Simulation summary

Calculations on Cd substituting for Ga in Y2Ir3GaSi4 in P-4m2 (1 in 4) with HSE06 yield a substitution energy of 0.7 eV. Calculations on an Al_Zn center in LiNbO3-type ZnGeO3 (1 of 8 replaced) with MACE-MPA-0 (machine-learned potential) yield a substitution energy of -3.6 eV. Calculations on a Ge_In center (site 2 of 2) in In3Al2As5 in No. 119 (1 of 9 replaced) with SevenNet-l3i5+D3(BJ) (machine-learned potential) yield a substitution energy of 0.6 eV. Calculations on Te substituting for Sb (site 1 of 3) in Al8P2As3Sb3 in Cm (1 in 12) with PBEsol (remark: doubtful) yield a substitution energy of 0.1 eV. Calculations on a Ga_Sn center (next to 3 S) in Sn2SSe in No. 160 (1 of 14 replaced) with r2SCAN+rVV10 (remark: doubtful: it includes the strain energy of another functional's geometry) yield a substitution energy of 0.2 eV. With optB88-vdW, we obtain for an Au_Ni center in CuNiP in No. 216 (1 of 8 replaced) (remark: doubtful: it includes the strain energy of another functional's geometry) a substitution energy of 1.5 eV. With PET-MAD-S 1.6 (machine-learned potential), we obtain for an Al_N center (site 1 of 2) in arsenopyrite-type IrN2 (1 of 24 replaced) a substitution energy of 2.0 eV. With r2SCAN+rVV10, we obtain for Cr substituting for Zn in wurtzite ZnS in P63mc (1 in 18) (remark: doubtful: it includes the strain energy of another functional's geometry) a substitution energy of 1.2 eV.